When SrS2 (strontium disulfide) (I4/mmm, #139) is calculated with GLLB-SC, the hole mass (harmonic mean over directions) is 1.069 m_e.
We ran PBEsol on LaTeCl (Pnma, #62) and found that its hole mass (harmonic mean over directions) is 0.620 m_e.